Q: What does optB88-vdW//rev-vdW-DF2 give for the reaction Ru(PhEt)(chd)* → Ru(cyclo[CH2CHCHCHCHCH])(PhEt)* + H* on Ru(0001) precovered with 7.5 O per nm² (1.59 nm² cell, PhEt: ethylbenzene, chd: 1,3-cyclohexadiene) (remark: the same calculation in rev-vdW-DF2 missed its lab check on clean surfaces' barriers)?
A: The activation barrier from the adsorbed reactant is 0.22 eV and the energy of the transition state less that on the clean surface, both relative to the gas is -0.46 eV.

Q: What does rev-vdW-DF2 give for *MoO2Br2 → *MoOBr2 + *O on NH*-precovered Mo(110), 7.1 NH* nm⁻² (supercell area of 1.12 nm²) (remark: this method missed its lab check on clean surfaces' barriers; the layer rearranges into a higher form than its reference, and a lower one may exist; the layer has a lower arrangement that the search missed; the search may have missed a lower arrangement of the layer)?
A: The activation barrier from the adsorbed reactant is 0.44 eV.

Task: estimate the optB88-vdW//rev-vdW-DF2 result for the reaction Ir(Me-amd)(CO)* → Ir(Me-amd)* + CO* on Ir(111) (Me-amd: N,N'-dimethylacetamidinate) (remark: the same calculation in rev-vdW-DF2 missed its lab check).
Answer: activation barrier from the adsorbed reactant 0.54 eV

Q: What does RPBE//rev-vdW-DF2 give for cyclo[C(CHCH2)CHCHCHCH]* → cyclo[C(CHCH)CHCHCHCH]* + H* on Rh(111)?
A: The activation barrier from the adsorbed reactant is 0.66 eV.